Task: estimate the r2SCAN+rVV10 result for the reaction O-GaMe2* + tBuOH → O-GaMe(OtBu)* + CH4 (co-reactant's ligand exchange; following O-H* + GaMe3 → O-GaMe2* + CH4; the grafted Ga is bonded to one O and one OH of the surface) on SiO2(101) (α-cristobalite, 4.9 single silanols/nm²) (computational cell spanning 1.63 nm^2) (remark: not checked against measurements).
Answer: energy change on reactant adsorption (adsorbed minus separated) -1.08 eV, reaction energy with reactants and products at infinite separation -0.69 eV, final-state energy with the by-product desorbed, referenced to the isolated reactants (best site found) -1.30 eV, pre-desorption reaction energy E_rxn (vs. separated reactants) -0.98 eV and E_des of the gas-phase product 0.29 eV